[LDA] ordered Sn₀.₅Si₀.₂₅Ge₀.₂₅Se₂, freestanding sheet, in-plane ε_xx = ε_yy = +1.2%: electron affinity χ = 5.75 eV
[PBE] Sb2Te3, sheet: electron affinity χ = 4.26 eV
[HSE06] SbAsSeTe2, sheet, on the lattice of SbScSeTe2 (remark: doubtful): electron affinity χ = 4.13 eV
[PBE] WMoS4, sheet: electron affinity χ = 4.15 eV
[HSE06@PBE] yttrium chloride (YCl₃), freestanding sheet, in-plane ε_xx = ε_yy = +1.5%: electron affinity χ = 2.60 eV
[LDA] SnSSe, freestanding sheet (remark: doubtful): electron affinity χ = 5.60 eV
[r2SCAN] cobalt chloride (CoCl₂), freestanding sheet: electron affinity χ = 5.35 eV
[PBEsol] GeSc2Te4, sheet: electron affinity χ = 4.56 eV
[HSE06@PBE] GaTe, sheet, -0.75% biaxial strain in its plane: electron affinity χ = 3.61 eV
[r2SCAN] LaYGeI₂, freestanding sheet, in-plane ε_xx = ε_yy = +0.75% (remark: doubtful): electron affinity χ = 4.42 eV
[PBE] WSSe, sheet (remark: doubtful): electron affinity χ = 4.06 eV
[PBE] Bi₂InSbTe₆, freestanding sheet, in-plane ε_xx = ε_yy = +0.5% (remark: doubtful): electron affinity χ = 4.57 eV
[HSEsol] GeSe, sheet, on the lattice of GeTe: electron affinity χ = 4.51 eV
[PBEsol] GST124 (GeSb₂Te₄), freestanding sheet: electron affinity χ = 4.13 eV
[WC] GaAsP₂, freestanding sheet, uniaxially strained by +0.75% along a shortest lattice vector (remark: doubtful): electron affinity χ = 5.32 eV
[PW91] Sb4S3SeTe2, sheet, +2% uniaxial strain along a shortest lattice vector (remark: doubtful): electron affinity χ = 4.68 eV